Task: estimate the r²SCAN result for Al5InSb6 in P31m.
Answer: B_0 54 GPa

Q: What does HSE give for an Ag3Te(0001) slab in P6_3/mmc (thickness t = 7.1 Å) (remark: doubtful: it includes the strain energy of another functional's geometry)?
A: The γ_surf is 0.50 J m⁻².

Task: estimate the GGA-PBEsol result for a substitutional Pb impurity at the In site in InGa2AlAs4 in P-42m (substituted fraction x = 1/4).
Answer: calculated largest energy gap near the Fermi level 0.239 eV and calculated HOMO-LUMO energy gap ΔE_HL 0.000 eV

Q: What does PET-OMat-S (machine-learned potential) give for a neutral Cu-site vacancy in SrCu4As2 in P4_2/mnm (28-atom cell, chemical potentials of the pure elements)?
A: The defect formation enthalpy ΔH_f is 0.47 eV.

Task: estimate the r²SCAN result for a substitutional Au impurity at the Pd site in Ca3PdAg2 in P4/mmm (substituted fraction x = 1/4).
Answer: mean density of states in a window of roughly ±0.4 eV centred on E_F 0.560 states/eV per atom

Task: estimate the r2SCAN+rVV10 result for a SrMn2F6(10-11) slab in P-31m (thickness t = 7.0 Å) (remark: doubtful: it includes the strain energy of another functional's geometry).
Answer: γ_surf 0.56 J m⁻²

Q: What does r2SCAN+D3(BJ) give for a neutral Sn-on-Se antisite defect in HfSnSe2Te2 in P-3m1 (24-atom host supercell)?
A: The avg. 1NN radial relaxation around the defect (+ outward, − inward) is 0.014 Å and the maximum host-atom displacement is 0.089 Å.

Task: estimate the r²SCAN result for a neutral La-on-Y antisite defect (site 1 of 2) in LaY3As4 in Cmmm (32-atom host supercell).
Answer: mean density of states in a window of roughly ±0.4 eV centred on E_F 0.086 states/eV per atom